First-principles data

diffusion of the interstitial C along the coincidence interface of Si-terminated CoSi2(111) with N-terminated WC-type TaN(0001), 7:12 coincidence cell, rotation angle 10.9°, TaN strained by -2.2% and -2.2%
functional: PBEsol
remark: the same calculation in r2SCAN missed its lab check; an idealized interface; the defect's lowest form includes an antisite, and might come apart; some host atoms leave their sites in the lowest form; a lower structure may exist; the clean interface may be only metastable
excess migration barrier over bulk for the easiest direction: 1.45 eV
migration barrier in the easiest direction minus the bulk's, plus the segregation energy: -0.81 eV

diffusion of the pair of substitutional Si and a vacancy on Ni sites along the Σ5 (310)[001] symmetric tilt grain boundary in CsCl-type NiAl
functional: PBEsol
remark: not checked against measurements; a path might leave an antisite behind; the defect's lowest form includes an antisite, and might come apart; a lower path may exist
excess migration barrier over bulk for the easiest direction: -1.53 eV
migration barrier in the easiest direction minus the bulk's, plus the segregation energy: -3.11 eV

diffusion of the pair of substitutional Si and a vacancy on Ta sites along the (11-22) twin boundary in WC-type TaN
functional: r2SCAN
remark: not checked against measurements; not relaxed in its magnetic state
excess migration barrier over bulk for the easiest direction: -1.22 eV
migration barrier in the easiest direction minus the bulk's, plus the segregation energy: -4.78 eV

diffusion of the Si self-interstitial along the coincidence interface of B20 CoSi(001) with Ti(0001), matched at 6:15 surface cells, rotated by 0°, Ti strained by 3.4% and -0.5%
functional: PBEsol
remark: the same calculation in r2SCAN missed its lab check; an idealized interface; metastable, as the host can rebuild around the defect; not relaxed in its magnetic state; may depend on the cell's width; the defect's lowest form includes an antisite, and might come apart; the interface was relaxed in a higher electronic state
excess migration barrier over bulk for the easiest direction: 1.50 eV
migration barrier in the easiest direction minus the bulk's, plus the segregation energy: -4.45 eV

diffusion of the Si self-interstitial along the coincidence interface of Si-terminated NiSi2(111) with Ti-terminated TiN(111), 7:12 coincidence cell, rotation angle 10.9°, TiN strained by -2.8% and -2.8%
functional: PBEsol
remark: the same calculation in r2SCAN missed its lab check; an idealized interface; a path might leave an antisite behind; the defect's lowest form includes an antisite, and might come apart
excess migration barrier over bulk for the easiest direction: 0.76 eV
migration barrier in the easiest direction minus the bulk's, plus the segregation energy: -2.30 eV

diffusion of the pair of substitutional Cl and a vacancy on Cu sites along the Σ5 (310)[001] symmetric tilt grain boundary in θ-CuAl2
functional: r2SCAN
remark: not checked against measurements; a path might leave an antisite behind; the defect's lowest form includes an antisite, and might come apart; a lower path may exist
excess migration barrier over bulk for the easiest direction: 0.28 eV
migration barrier in the easiest direction minus the bulk's, plus the segregation energy: -0.58 eV

diffusion of the interstitial C along the coincidence interface of Si-terminated CoSi2(111) with Si-terminated 3C-SiC(111), 9:13 coincidence cell, rotation angle 13.9°, SiC strained by 1.5% and 1.5%
functional: r2SCAN
remark: this method missed its lab check; an idealized interface; the defect's lowest form includes an antisite, and might come apart; some host atoms leave their sites in the lowest form
excess migration barrier over bulk for the easiest direction: 1.58 eV
migration barrier in the easiest direction minus the bulk's, plus the segregation energy: -0.42 eV